Simulation summary

formula, symmetry, system, functional, remark, result
HfZrO4, "P-1, no. 2", "W dopant on a Hf site (W_Hf), an ordered alloy", r2SCAN, -, "net atomic charge of W from Bader analysis, defect charge state -4 1.10 e"
bixbyite La2O3, -, "W dopant on a La site (W_La), on the 24d site with 6 O neighbours at a mean 2.45 Å", r2SCAN, "may be far off, from a poor partition", "net atomic charge of W from Bader analysis, defect charge state +3 3.10 e; net atomic charge of W from Bader analysis, defect charge state +2 2.74 e; net atomic charge of W from Bader analysis, defect charge state +1 2.13 e; net atomic charge of W from Bader analysis, defect charge state 0 1.75 e; net atomic charge of W from Bader analysis, defect charge state -1 1.36 e"